Calculated properties

the 8-formula-unit BaTiO₃ perovskite supercell with 4 Sr substituted for Ba and 4 Hf for Ti (one quasi-random cell, stress-free) was studied in DFT (LDA) (remark: not checked against measurements), where its E − 0.5 E(perovskite BaTiO₃) − 0.5 E(perovskite SrHfO₃) equals 65.0 meV per formula unit.